Simulation summary

We ran r²SCAN on the trigonal YSc2N3 (10-12) surface in P-3m1 and found that its ionization potential is 3.46 eV.
We ran r2SCAN+rVV10 on the rhombohedral Mg4ZnSe5 (11-20) surface in R3m and found that its ionization potential is 6.20 eV.
When the monoclinic BaPt2P3 (001) surface in P21/c is calculated with r²SCAN, the ionization potential is 3.84 eV.
We ran r²SCAN on the monoclinic HgCdO2 (11-1) surface in C2/m and found that its ionization potential is 5.33 eV.
When the monoclinic Y2Bi2O7 (101) surface in P21 is calculated with r²SCAN, the ionization potential is 5.69 eV.
We ran r2SCAN+rVV10 on the rhombohedral BiGeTe3 (0001) surface in R-3 and found that its ionization potential is 5.24 eV.
We ran r2SCAN+U on the alpha-cobalt(II) metavanadate (201) surface and found that its ionization potential is 8.03 eV.
We ran r²SCAN on the (010) surface of Bi3NbO7 in C2221 and found that its ionization potential is 5.22 eV.
We ran r²SCAN on the orthorhombic divanadium pentoxide (001) surface in Pnma and found that its ionization potential is 9.12 eV.
We ran r²SCAN on the hexagonal Ba3FeN3 (10-11) surface in P63/m and found that its ionization potential is 2.10 eV.
We ran r²SCAN on the trigonal AuGaTe (0001) surface in P-3m1 and found that its ionization potential is 5.68 eV.
When the hexagonal terbium trihydroxide (10-10) surface is calculated with r²SCAN (remark: 4f levels left out), the ionization potential is 6.00 eV.